Computed values

According to r2SCAN meta-GGA, Rh2 Ru1 Zn1 (P4/mmm, #123) has a mean imaginary part of the interband dielectric function from 800 to 2500 nm of 78.